Simulation summary

Sc2InAlN4 [Pmmm], at 15 GPa; DFT (PBE); computed smallest valence-to-conduction band gap at the same k-point: 0.780 eV
ReVTe4, free-standing 2D crystal; DFT (PBEsol); CBM effective mass: 0.55 m_e